First-principles data

## AlAs (aluminum arsenide), +0.8% (110) biaxial strain
CHGNet 0.3.0 (machine-learned potential) results
strain energy: 0.450 meV/atom
mean biaxial stress (tension positive): 0.354 GPa

## MoHfN2 [P-6m2], shear strain of +0.75% between the [11-20] and [0001] directions
MACE-MPA-0 (machine-learned potential) results
strain energy: 0.196 meV/atom
τ_shear: 0.768 GPa

## Mg3ZnSe4 [R-3m], +4.5% shear strain between [0001] and [1-100]
PET-OMat-S (machine-learned potential) results
strain energy: 4.367 meV/atom
τ_shear: 1.562 GPa

## Pd6GeSi2 [P-62m], +1.5% uniaxial deformation along [11-20], cell otherwise fixed
SevenNet-0 (machine-learned potential) results
strain energy: 1.909 meV/atom
longitudinal stress in uniaxial tension (+) or compression (−): 2.659 GPa

## MoCo2 [Fd-3m], +1.5% uniaxial strain along [001]
EAM (force field) results
strain energy: 1.324 meV/atom
longitudinal stress in uniaxial tension (+) or compression (−): 2.182 GPa

## GaInP2 [Cm], +1% (001) biaxial strain
PET-OMat-S (machine-learned potential) results
strain energy: 1.773 meV/atom
mean biaxial stress (tension positive): 1.187 GPa

## VZr11O24 [Pmm2], +1% (001) biaxial strain
CHGNet 0.3.0+D3(BJ) (machine-learned potential) results
strain energy: 2.908 meV/atom
mean biaxial stress (tension positive): 4.075 GPa

## Ga2TeSe [R3m], -1.5% biaxial strain in the (0001) plane
PBE+D3(BJ) results
strain energy: 3.902 meV/atom
mean biaxial stress (tension positive): -1.481 GPa

## B4 magnesia, +2.4% uniaxial deformation along [0001], cell otherwise fixed
rigid-ion Morse (force field) results
strain energy: 2.474 meV/atom
longitudinal stress in uniaxial tension (+) or compression (−): 2.808 GPa

## Mo4SSeTe6 [P3m1], +2.25% uniaxial deformation along [11-20], cell otherwise fixed
rev-vdW-DF2 results
strain energy: 4.539 meV/atom
longitudinal stress in uniaxial tension (+) or compression (−): 2.813 GPa

## Al6CuRu5 [Cmmm], uniaxially strained by -2.4% along [001]
PET-OMAD-S (machine-learned potential) results
strain energy: 4.971 meV/atom
longitudinal stress in uniaxial tension (+) or compression (−): -5.172 GPa

## ZrTe5 (zirconium pentatelluride) [Cmcm], uniaxially strained by +1% along [100]
PET-OMat-S+D3(BJ) (machine-learned potential) results
strain energy: 0.470 meV/atom
longitudinal stress in uniaxial tension (+) or compression (−): 0.477 GPa

## HfZrO4 [Pc], +2% biaxial strain in the (100) plane, other dimensions held
DFT (LDA) results
remark: doubtful
strain energy: 13.21 meV/atom

## ZrI4 (zirconium tetraiodide) [P2/c], uniaxially strained by -1.2% along [100]
DFT (LDA) results
strain energy: 0.274 meV/atom
longitudinal stress in uniaxial tension (+) or compression (−): -0.198 GPa

## 10H-SiC [P3m1], +3.6% biaxial strain in the (0001) plane
DFT-PBEsol results
strain energy: 45.97 meV/atom
mean biaxial stress (tension positive): 18.45 GPa

## ZnMg2O3 [P-3m1], -3.6% uniaxial deformation along [0001], cell otherwise fixed
rigid-ion Morse (force field) results
strain energy: 12.72 meV/atom
longitudinal stress in uniaxial tension (+) or compression (−): -12.28 GPa

## Ga3AlN4 [Pmc21], +1.5% uniaxial strain along [100]
PET-OMAD-S (machine-learned potential) results
strain energy: 2.090 meV/atom
longitudinal stress in uniaxial tension (+) or compression (−): 4.040 GPa

## SiGe [P6_3mc], -1.5% (0001) biaxial strain
DFT (LDA) results
strain energy: 6.509 meV/atom
mean biaxial stress (tension positive): -3.430 GPa

## HfGeO4 [P-421m], -1.2% biaxial strain in the (001) plane
MACE-MPA-0 (machine-learned potential) results
strain energy: 3.195 meV/atom
mean biaxial stress (tension positive): -3.920 GPa

## InGaO3 [R-3], -0.8% uniaxial strain along [0001]
DFT-PBEsol results
strain energy: 0.624 meV/atom
longitudinal stress in uniaxial tension (+) or compression (−): -1.789 GPa

## YScInN3 [P3m1], +3.6% shear strain between [11-20] and [0001]
DFT-PBE results
strain energy: 4.163 meV/atom
τ_shear: 2.820 GPa

## NaInS2 [R-3m], +2.4% biaxial strain in the (0001) plane, other dimensions held
DFT-PBE results
strain energy: 8.973 meV/atom
mean biaxial stress (tension positive): 2.885 GPa

## GaAlN2 [R3m], +6.75% shear strain between [11-20] and [1-100]
SevenNet-0 (machine-learned potential) results
strain energy: 18.09 meV/atom
τ_shear: 7.691 GPa

## In2Ga3N5 [R3m], +3% shear strain between [1-100] and [11-20]
PET-MAD-S 1.6 (machine-learned potential) results
strain energy: 3.318 meV/atom
τ_shear: 2.719 GPa